Formula  Space group  Method  Remark  Formation energy per atom [eV per atom]
VZr2TaSi4  Pmmm  r²SCAN  doubtful: it includes the strain energy of another functional's geometry  -0.3
Fe$_7$Ni  Cmmm  MACE-MPA-0 (machine-learned potential)  -  0.0
C$_5$Ta$_3$W$_2$  C2/m  WC  -  -0.4
MgMn6Ga6  P6/mmm  GGA-PBEsol  -  -0.1